| Compound | Symmetry | Functional | Result |
|---|---|---|---|
| Ag3AsSe4 | I-43m, cubic | HSE06 | calculated smallest direct band-gap energy Eg,dir 0.62 eV |
| MgAlB4 | P6/mmm | PBE | K0 171 GPa |